Computed values

Task: estimate the B3LYP-D4/C-PCM result for the first transition state in the aqueous cleavage of the Si-O bond of Si(CH3)2-O in the ring Si(CH3)2O(SiH2O)3 (a cluster model of a low-k organosilicate) by OH⁻ (3 further explicit waters, etchant at 1 mol/L, associative path; at this point: Si-O forms).
Answer: Si–O distance to the leaving group 1.669 Å, unsigned wavenumber of the imaginary mode 117 cm-1, forming Si–O bond distance 2.513 Å and angle between the forming bond and the leaving-group bond 81 °

Q: What does B3LYP-D4/C-PCM give for the reaction intermediate for Si–O bond cleavage by OH⁻ in the SiO<sub>2</sub> cluster model Si(OSiH<sub>3</sub>)F<sub>2</sub>-OSiH<sub>3</sub> in aqueous solution (2 further explicit waters, etchant at 1 mol/L, associative path; at this point: adduct)?
A: The Si–O distance to the leaving group is 1.681 Å.